First-principles data

Q: What does r²SCAN give for Zn6AuPdIr4 (I4/mmm) (uniaxial strain ∥ [001]: +1%)?
A: The near-Fermi-level density of states (DOS, window half-width ≈ 0.4 eV) is 0.433 states/eV per atom, the strain-induced change in total energy is 0.625 meV/atom and the σ (uniaxial, tension positive) is 1.338 GPa.

Task: estimate the TM result for In2Sb2S3Te3 (R-3m) (in the unit cell of Bi2Sb2S3Te3) (remark: doubtful).
Answer: near-Fermi-level density of states (DOS, window half-width ≈ 0.2 eV) 0.301 states/eV per atom